Within rev-vdW-DF2, CoH(PF3)2 adsorbed on Co/Si-terminated CoSi2(110) (remark: this method missed its lab check) is found to have a formation energy relative to Co(s), HF(g), PH$_3$(g) and H$_2$(g) of -5.41 eV.

missing As atom near the interface of a HfO$_2$ film on GaAs(110) (5.0 Å into the GaAs from interface 1, the upper (110) face of GaAs against HfO2, at a site bonded to 4 Ga, Fermi level at the VBM of GaAs, against grey As) was studied in HISS (remark: one site in one model; not checked against measurements), where its ΔH$_f$ (q = +3) equals 2.80 eV, its ΔH$_f$ (q = +2) equals 3.08 eV, its ΔH$_f$ (q = +1) equals 3.07 eV, its ΔH$_f$ (q = 0) equals 4.11 eV and its ΔH$_f$ (q = -1) equals 5.17 eV.

Within r2SCAN+rVV10//rev-vdW-DF2, adsorbed CH$_3$CH(CH$_2$)CH$_3$ on the Al-terminated ZrAl$_3$(110) slab in the D0₂₃ structure (remark: the same calculation in rev-vdW-DF2 missed its lab check) is found to have a formation energy relative to CH$_4$(g) and H$_2$(g) of 2.33 eV.

Within r²SCAN, the H interstitial at SiO$_2$/polar Al$_{0.25}$Ga$_{0.75}$N interfaces (2.6 Å into the Al0.25Ga0.75N from interface 2, the N face, (000-1), of Al0.25Ga0.75N against SiO2, bonded to 1 N at charge +1, bonded to 3 Al at charge -1, Fermi level at the VBM of Al0.25Ga0.75N, against H2 molecules) (remark: one site in one model; the H stays a proton, with its electrons on the stack's own atoms; not checked against measurements) is found to have a ΔH$_f$ (q = 0) of 2.12 eV.

Within r2SCAN+rVV10//rev-vdW-DF2, PF2 adsorbed on Mo/Si-terminated tetragonal MoSi2(110) (remark: the same calculation in rev-vdW-DF2 missed its lab check; some starts fell apart, so it may be short-lived) is found to have a formation energy taking HF(g), PH$_3$(g) and H$_2$(g) as reference states of -1.93 eV.

Within RPBE//rev-vdW-DF2, OCHC(C)CHO adsorbed on Ir(100) (remark: the same calculation in rev-vdW-DF2 missed its lab check) is found to have a formation energy taking CH$_4$(g), H$_2$O(g) and H$_2$(g) as reference states of 6.28 eV.

CH$_2$CH$_2$I on Ru(0001) with 9.8 preadsorbed O atoms per nm² (periodic surface cell of 1.02 square nanometres) was studied in optB88-vdW//rev-vdW-DF2 (remark: the same calculation in rev-vdW-DF2 missed its lab check on clean surfaces), where its formation energy taking CH$_4$(g), HI(g) and H$_2$(g) as reference states equals 0.86 eV.

A neutral Si vacancy in TiSi (Pnma) (rich limits set by the pure elements or spontaneous vacancies, ignoring other compounds) was studied in optB86b-vdW on r2SCAN geometries (remark: not checked against measurements), where its E$_f$ (Ti-rich) equals 1.25 eV and its E$_f$ (Si-rich) equals 2.80 eV.